DFT results

Compound & Space group & Method & ΔHf [eV per atom] \\
\hline
NaTh2S3 & P63/mmc & r²SCAN & -1.85 \\